Simulation summary

Calculations on gaseous PbI2 (name: lead diiodide) with ωB97X-D3(BJ) yield a Pb-I distance (center to ligand) of 2.743 Å and a I-Pb-I angle of 99 degrees.